Crystal	Space group	System	Functional	Upper cut-off frequency enclosing 50% of the integrated spectral thermal conductivity κ(ω) [cm⁻¹]	Upper cut-off frequency enclosing 90% of the integrated spectral thermal conductivity κ(ω) [cm⁻¹]
ordered Ba0.25Sr0.75O	Pm-3m	for T = 300 K	r2SCAN meta-GGA	50	182
ZnPdPt2O6	Cmmm	for T = 600 K	r2SCAN meta-GGA	67	258
MgMnF6	R-3	for T = 300 K	r2SCAN+U	75	301
α-MgH2	-	for T = 300 K	r2SCAN meta-GGA	148	320
fluorite-type BaF2	-	for T = 300 K	r2SCAN meta-GGA	48	131
SrMnSi2O6	C2/c	for T = 600 K	r2SCAN+U	90	524
ZnAl4As4Se	R3m	at 300 K	r2SCAN meta-GGA	72	130
FeRuP4	P2/m	at 300 K	r2SCAN meta-GGA	141	294
CrSbSe4	C2/m	for T = 300 K	r2SCAN+rVV10	49	100
SrZnAsO	P-3m1	at 600 K	r2SCAN meta-GGA	49	135
Bi2Sb2Te3Se3	R3m	for T = 300 K	r2SCAN+rVV10	28	94
CoCrWO6	P42nm	for T = 600 K	r2SCAN+U	75	243
Na2Ba2UO2S4	P-1	for T = 300 K	r2SCAN meta-GGA	37	287
Ba3SbBO3	P63/mmc	for T = 600 K	r2SCAN+rVV10	42	115
MgFeRhO4	P4122	at 600 K	r2SCAN+U	72	141
RhBr3	C2/m	for T = 600 K	r2SCAN+rVV10	40	103
Gd3GaO6	Cmc21	at 300 K	r2SCAN meta-GGA	51	135
Ca2PdF6	Cmce	at 300 K	r2SCAN meta-GGA	62	205
Ba2ZnS3	Pnma	at 600 K	r2SCAN+rVV10	37	91
ordered Mg0.5Cd0.5S	R-3m	for T = 300 K	r2SCAN meta-GGA	70	220
Cu3Ti-type Cu3Sn	-	for T = 300 K	r2SCAN meta-GGA	56	150
Pb2Ge(SeO3)4	P21/c	for T = 300 K	r2SCAN meta-GGA	30	142
A-type Lu2O3	P-3m1	for T = 300 K	r2SCAN meta-GGA	68	375
NaScS2	R-3m	at 600 K	r2SCAN meta-GGA	109	263
Sr3V(BO3)3	R-3	for T = 600 K	r2SCAN+U	61	204
Fe3Si	Fm-3m	at 300 K	r2SCAN meta-GGA	145	270
Co2AlSi2	P-3m1	at 300 K	r2SCAN meta-GGA	110	227
Sr2Al(CO3)F5	P21/c	at 300 K	r2SCAN meta-GGA	46	125
GdMoN3	C2/c	at 600 K	r2SCAN meta-GGA	49	211
Y2Pt2O7	Fd-3m	for T = 600 K	r2SCAN meta-GGA	54	138
CrVO3	R3c	for T = 300 K	r2SCAN+U	115	266
chalcopyrite In0.5Ga0.5P	I-42d	for T = 300 K	r2SCAN meta-GGA	54	98